DFT results

interstitial O atom in the vicinity of the SiO2/Si3N4 interface (1.9 Å into the amorphous SiO2 from interface 1, bonded to 2 Si at charge +2, bonded to 2 Si at charge -2, Fermi level at the VBM of amorphous Si3N4, against O2 molecules) was studied in DFT (r2SCAN) (remark: one site in one model; includes a wider rearrangement of the stack; the defect moves or rebonds away from this site; not checked against measurements), where its E^f (q = 0) equals -0.90 eV.
Within RPBE//rev-vdW-DF2, the adsorbate cyclo[CH2CH2CH2CH2CH] on a Ti5Si3(0001) slab with Si and Ti both in the terminating layer (remark: the same calculation in rev-vdW-DF2 missed its lab check; its magnetic state may differ from rev-vdW-DF2's; the program warned about an electronic state) is found to have an energy of formation from CH4(g) and H2(g) of 4.07 eV.
Within r2SCAN+rVV10//rev-vdW-DF2, CC(O)CHCO adsorbed on Rh(211) (remark: the same calculation in rev-vdW-DF2 missed its lab check; the slab's lower magnetic state isn't used) is found to have a reaction energy to form it from the gases CH4, H2O and H2 of 5.23 eV.
a substitutional fluorine impurity (F_O) in amorphous In-Ga-Zn-O of composition In:Ga:Zn = 3:2:1 (at an O site originally bonded to Ga at 1.88 Å, Zn at 2.15 Å, In at 2.17 Å, Ga at 2.25 Å, Fermi level at the conduction band minimum, against ½F2 and ½O2) was studied in DD-PBE0 (remark: a learned potential made the glass; not checked against measurements; one site in one model), where its defect formation energy E^f[X^q] for q = +1 equals -0.61 eV and its defect formation energy E^f[X^q] for q = -1 equals -0.51 eV.
Within hybrid DFT (HSE06), amorphous indium zinc oxide (In:Zn = 1:5 in atomic ratio) with interstitial oxygen (at a site where it rests at charge 0 as a peroxide ion, with O bonded to Zn at 1.96 Å, Zn at 2.01 Å, Zn at 2.17 Å, and O bonded to Zn at 2.05 Å, In at 2.20 Å, Fermi level at the conduction band minimum, against ½O2) (remark: a learned potential made the glass; not checked against measurements, and a related check on crystals missed; one site in one model) is found to have a defect formation energy E^f[X^q] for q = 0 of 1.14 eV and a defect formation energy E^f[X^q] for q = -2 of -0.02 eV.
Within rev-vdW-DF2, CCHCHC(C)C adsorbed on Ru(0001) (remark: this method missed its lab check) is found to have an energy of formation from CH4(g) and H2(g) of 6.40 eV.
Within optB88-vdW//rev-vdW-DF2, SiH2OCH(CH2N(CH3)2)(CH3) adsorbed on Si-terminated NiSi2(111) (remark: the same calculation in rev-vdW-DF2 missed its lab check) is found to have an E_f vs. CH4(g), NH3(g), H2O(g), SiH4(g) and H2(g) of 2.16 eV.
one H2O molecule incorporated in a-InGaZnO4 (intact or as two OH groups) (at a site beside a void where it rests at charge 0 as two hydroxyls, with O bonded to In at 2.15 Å, In at 2.25 Å, Ga at 2.27 Å, and O bonded to Zn at 2.05 Å, Zn at 2.12 Å, In at 2.38 Å, Fermi level at the conduction band minimum, against water vapour) was studied in HSE06 (relaxed in HSE06) (remark: a learned potential made the glass; not checked against measurements, and a related check on crystals missed; without dispersion; one site in one model), where its defect formation energy E^f[X^q] for q = 0 equals -0.27 eV.
Within hybrid DFT (HSE06), Cl on O's site in amorphous In-Ga-Zn oxide (In:Ga:Zn = 4:1:1) (at an O site originally bonded to In at 2.13 Å, In at 2.18 Å, In at 2.26 Å, In at 2.32 Å, Fermi level at the conduction band minimum, against ½Cl2 and ½O2) (remark: a learned potential made the glass; not checked against measurements; one site in one model; may include the glass's own relaxation) is found to have a defect formation energy E^f[X^q] for q = +1 of 1.92 eV.
O vacancy near the amorphous HfO2/amorphous In2O3 interface (mixed Hf/In coordination (2 Hf, 2 In), 0.3 Å inside a-In2O3 from interface 2, E_F at the top of the a-In2O3 valence band, μ set by molecular O2) was studied in DFT (r2SCAN) (remark: one site in one model; not checked against measurements), where its E^f (q = 0) equals 4.54 eV.
Within RPBE//rev-vdW-DF2, SiCl adsorbed on Si-terminated C49-TiSi2(021) (axes a < c < b) (remark: the same calculation in rev-vdW-DF2 missed its lab check) is found to have a reaction energy to form it from the gases SiH4, HCl and H2 of -1.09 eV.
Within HISS, a substitutional chlorine impurity (Cl_O) in amorphous In-Ga-Zn-O of composition In:Ga:Zn = 1:1:2 (E_F = E_C, relative to ½Cl2 and ½O2, O site with neighbors Zn (1.94 Å), Zn (2.00 Å), In (2.12 Å) and Ga (2.14 Å) in the pristine host) (remark: a learned potential made the glass; not checked against measurements; one site in one model; includes a lasting rearrangement of the glass) is found to have a defect formation energy E^f[X^q] for q = -1 of 3.10 eV.